Calculated properties

formula	case	method	remark	result
bare tungsten(110)	H2 adsorbed on a full inhibitor layer of HCOOH (bound by HCOOH → CHO2* + ½ H2; 7.4 per nm²), 1.48 nm² surface unit cell, gas-phase pressure of 10 Pa	transition-state theory on rev-vdW-DF2//r²SCAN+rVV10	r2SCAN+rVV10 missed its lab check on layers' densities and losses	log10 of the equilibrium fractional coverage by the intact molecule, ignoring reactions (250 °C) -8.0
H-terminated Si₀.₅Ge₀.₅(100)-(2×1) (one H per dimer atom)	reaction GeCl4 → GeCl3* + Cl* (opening one of the surface's Si-Ge bonds), simulation cell cross-section 1.22 nm²	rev-vdW-DF2//r²SCAN+rVV10	r2SCAN+rVV10 missed its lab check on barriers; a lower path may exist; one random arrangement of the alloy; other bonds change too	activation barrier (from the adsorbed state) 1.24 eV; transition-state energy (relative to the separated reactants) 0.92 eV
hexagonal La₂O₃(0001) surface with a hydroxyl density of 10.0 OH/nm²	RuO4 adsorbed, 1.20 nm² surface unit cell, gas-phase pressure of 10 Pa	transition-state theory on rev-vdW-DF2//r²SCAN+rVV10	not checked against measurements; an electron probably moves on adsorption; its electronic state is in doubt; the slab has a lower form; the surface has many forms, and lower ones may exist	log10 of the equilibrium fractional coverage by the intact molecule, ignoring reactions (250 °C) -5.0
clean Mo(110) against amorphous HfO₂ bearing 6.7 F/nm²	initial uptake of MoO2Cl2 with no inhibitor, precursor pressure of 10 Pa	transition-state theory on rev-vdW-DF2//r²SCAN+rVV10 (no better than guessing on published processes)	this method missed its lab check on sticking probabilities; first steps on ideal surfaces, not a film's selectivity; one patch of a glass that a learned potential made; the limits are for a further step that takes 1 s or no time; the slab has a lower form; this approach missed its lab check on selectivity; uptake on Mo(110) may be too high	lower limit of log10 of the uptake rate on Mo(110) over that on fluorinated HfO2 (250 °C) 0.9; lower limit of log10 of the uptake rate on Mo(110) over that on fluorinated HfO2 (400 °C) 1.8; lower limit of log10 of the uptake rate on Mo(110) over that on fluorinated HfO2 (550 °C) 2.3; upper limit of log10 of the uptake rate on Mo(110) over that on fluorinated HfO2 (250 °C) 3.4; upper limit of log10 of the uptake rate on Mo(110) over that on fluorinated HfO2 (400 °C) 6.5; upper limit of log10 of the uptake rate on Mo(110) over that on fluorinated HfO2 (550 °C) 8.4
bare Cu(111)	reaction HfCp(NMe2)3 → C11H22HfN3* + H* (by C-H scission; HfCp(NMe2)3 = (cyclopentadienyl)tris(dimethylamido)hafnium) at a full inhibitor layer of butanoic acid (bound by nPrCOOH → C4H7O2* + ½ H2; 6.1 per nm²), less one molecule per cell,, 1.48 nm² cell, gas at 10 Pa	transition-state theory on optB88-vdW//r²SCAN+rVV10	not checked against measurements; a higher saddle may lie on the way; an unconfirmed saddle; the inhibitors move aside, over an unknown barrier; with estimated vibrations	Arrhenius activation energy of the reaction from the adsorbed state (250 °C) 2.81 eV; log10 of the rate constant of the reaction from the adsorbed state in s⁻¹ (250 °C) -14.3; log10 of the reaction probability per collision (250 °C) -26.5
amorphous Si₂N₂O surface model with NH₂, OH and NH groups at respective areal densities of 1.7, 3.4 and 3.4 nm⁻²	reaction N-H* + Hf(MeCp)2Me(OMe) → N-Hf(MeCp)2Me* + MeOH (Hf(MeCp)2Me(OMe) = methoxo(methyl)bis(methylcyclopentadienyl)hafnium), simulation cell cross-section 1.18 nm²	rev-vdW-DF2//r²SCAN+rVV10	not checked against measurements; its edge-sharing tetrahedra may be unusually reactive; one patch of a glass that a learned potential made; the slab has a lower form	reaction energy (from the separated reactants to the adsorbed products) -0.34 eV; reaction energy (from the separated reactants to the separated products) 0.36 eV; desorption energy of the gaseous product 0.69 eV
bare TiN(100)	bis(cyclopentadienyl)cobalt adsorbed, 1.16 nm² cell	r²SCAN+rVV10	not checked against measurements	molecular adsorption energy (negative if bound) -0.98 eV
bare iridium(111)	reaction MoCl5 → MoCl4* + Cl* at a full inhibitor layer of (dimethylamino)trimethylsilane (bound by SiMe3(NMe2) → SiC5H14N* + ½ H2; 1.9 per nm²), simulation cell cross-section 1.59 nm²	r²SCAN+rVV10	the inhibitors move aside, over an unknown barrier	Bader charge of the reacting Mo atom at the transition state 1.58 e; Bader charge of the reacting Cl atom at the transition state -0.48 e
OH- and H-passivated Si(100)-(2×1) with one of each on every dimer and the OH groups lined up on a single side of the row	reaction O-H* + Hf(MeCp)2Me(OMe) → O-Hf(MeCp)2(OMe)* + CH4 (Hf(MeCp)2Me(OMe) = methoxo(methyl)bis(methylcyclopentadienyl)hafnium), 1.18 nm² surface unit cell, gas-phase pressure of 10 Pa	transition-state theory on rev-vdW-DF2//r²SCAN+rVV10	this method missed its lab check on sticking probabilities; with estimated vibrations	log10 of the rate constant of the reaction from the adsorbed state in s⁻¹ (250 °C) 5.1
β-Si3N4(0001) with 6.0 OH and 6.0 NH per nm², carrying the product of O-H* + Mo(NtBu)2(NMe2)2 → O-Mo(NtBu)2(NMe2)* + HNMe2	H2 adsorbed, 1.50 nm² surface unit cell, gas-phase pressure of 10 Pa	transition-state theory on rev-vdW-DF2//r²SCAN+rVV10	not checked against measurements; the precursor's own reaction is doubtful; the slab has a lower form	log10 of the equilibrium fractional coverage by the intact molecule, ignoring reactions (250 °C) -7.4
amorphous Al2O3 with 7.2 OH per nm²	reaction O-H* + SiMe2(C2H4CF3)(NMe2) → O-SiMe2(C2H4CF3)* + HNMe2 (SiMe2(C2H4CF3)(NMe2) = (dimethylamino)dimethyl(3,3,3-trifluoropropyl)silane), 1.11 nm² cell, gas at 10 Pa	transition-state theory on optB88-vdW//r²SCAN+rVV10	not checked against measurements; one patch of a glass that a learned potential made; the slab has a lower form	Arrhenius activation energy of desorption of the gaseous product (250 °C) 0.81 eV; log10 of the rate constant of desorption of the gaseous product in s⁻¹ (250 °C) 9.3
bare Cu(110) vs. a-SiO₂ (4.1 OH/nm²)	initial uptake of tricarbonyl(trimethylenemethane)ruthenium with no inhibitor, precursor pressure of 10 Pa	transition-state theory on r²SCAN+rVV10 (no better than guessing on published processes)	this method missed its lab check on sticking probabilities; first steps on ideal surfaces, not a film's selectivity; one patch of a glass that a learned potential made; the limits are for a further step that takes 1 s or no time; the reference surface relaxed to a lower form; the slab has a lower form; this approach missed its lab check on selectivity; uptake on Cu(110) may be too high	lower limit of log10 of the uptake rate on Cu(110) over that on SiO2 (250 °C) 7.3; lower limit of log10 of the uptake rate on Cu(110) over that on SiO2 (350 °C) 7.0; upper limit of log10 of the uptake rate on Cu(110) over that on SiO2 (250 °C) 8.8; upper limit of log10 of the uptake rate on Cu(110) over that on SiO2 (350 °C) 10.3